When Mo4Ta3 (R-3m, rhombohedral) is calculated with r²SCAN, the basal-plane ρe-ph at 300 K is 4.884 μΩ cm, the ρc (phonon-limited, 300 K) is 6.028 μΩ cm, the EPC constant λ is 0.213 and the electron mean free path at 300 K is 19.27 nm. We ran GGA-PBEsol on In2NAs (P3m1) and found that its basal-plane ρe-ph at 300 K is 50.74 μΩ cm, its ρc (phonon-limited, 300 K) is 91.17 μΩ cm, its EPC constant λ is 0.304 and its electron mean free path at 300 K is 9.228 nm. We ran GGA-PBEsol on Lu2BaAs2 (I4/mmm, tetragonal) (on the lattice of BaSc2As2) and found that its basal-plane ρe-ph at 300 K is 69.48 μΩ cm, its ρc (phonon-limited, 300 K) is 47.97 μΩ cm, its EPC constant λ is 0.547 and its electron mean free path at 300 K is 3.631 nm. We ran r²SCAN on CuZnTiHf (P4mm, tetragonal) (on the lattice of HfTiAuCu) and found that its basal-plane ρe-ph at 300 K is 16.98 μΩ cm, its ρc (phonon-limited, 300 K) is 78.57 μΩ cm, its EPC constant λ is 0.242 and its electron mean free path at 300 K is 8.429 nm. When AgNiTe (P4/nmm, tetragonal) is calculated with r²SCAN, the basal-plane ρe-ph at 300 K is 44.20 μΩ cm, the ρc (phonon-limited, 300 K) is 56.56 μΩ cm, the EPC constant λ is 0.605 and the electron mean free path at 300 K is 3.213 nm. When AlZnPdRh (P4mm, tetragonal) is calculated with r²SCAN, the basal-plane ρe-ph at 300 K is 6.335 μΩ cm, the ρc (phonon-limited, 300 K) is 8.582 μΩ cm, the EPC constant λ is 0.183 and the electron mean free path at 300 K is 25.22 nm. We ran GGA-PBEsol on IrCuMg4 (P4/mmm) (on the lattice of IrCuIn4) and found that its basal-plane ρe-ph at 300 K is 6.938 μΩ cm, its ρc (phonon-limited, 300 K) is 7.183 μΩ cm, its EPC constant λ is 0.197 and its electron mean free path at 300 K is 21.99 nm. We ran r²SCAN on Ti2Si (P4/nmm, tetragonal) and found that its basal-plane ρe-ph at 300 K is 38.01 μΩ cm, its ρc (phonon-limited, 300 K) is 75.41 μΩ cm, its EPC constant λ is 0.545 and its electron mean free path at 300 K is 3.081 nm. We ran r²SCAN on AlRh2Ta (I4/mmm, tetragonal) and found that its basal-plane ρe-ph at 300 K is 60.85 μΩ cm, its ρc (phonon-limited, 300 K) is 19.76 μΩ cm, its EPC constant λ is 0.383 and its electron mean free path at 300 K is 6.909 nm. When Zn2PtY3 (P-3m1, trigonal) is calculated with r²SCAN, the basal-plane ρe-ph at 300 K is 37.53 μΩ cm, the ρc (phonon-limited, 300 K) is 49.07 μΩ cm, the EPC constant λ is 0.484 and the electron mean free path at 300 K is 4.410 nm. We ran GGA-PBEsol on SnTi3 (I4/mmm, tetragonal) and found that its basal-plane ρe-ph at 300 K is 51.31 μΩ cm, its ρc (phonon-limited, 300 K) is 66.71 μΩ cm, its EPC constant λ is 0.529 and its electron mean free path at 300 K is 2.563 nm. When ZrTiSi (P4/nmm) is calculated with r²SCAN, the basal-plane ρe-ph at 300 K is 30.78 μΩ cm, the ρc (phonon-limited, 300 K) is 87.04 μΩ cm, the EPC constant λ is 0.453 and the electron mean free path at 300 K is 3.363 nm.